Computed values

compound & symmetry & system & method & remark & result \\
\hline
HfTiBN & R3m & Se substituting for B, 14.3% Se & PBE & - & lattice constant a 3.253 Å; lattice constant c 15.95 Å; mean distance from the doped site to its 6 nearest neighbours 2.525 Å; change in volume per atom 4.020 % \\
lanthanum yttrium scandium oxide (La$_{2}$YScO$_{6}$) & Cm, monoclinic & (010) surface, 7.5 Å film & LDA & - & ionization potential 4.58 eV \\
aluminum indium gallium nitride (Al$_{2}$InGaN$_{4}$) & Cm, monoclinic & - & PBEsol & doubtful: it includes the strain energy of another functional's geometry & energy of mixing from In3GaN4 and Al3GaN4 in the Cm structure 46.81 meV/atom \\
TiMo$_{2}$ intermetallic & Fmmm, orthorhombic & (001) surface, 19.7 Å film & r2SCAN & - & work function 4.79 eV \\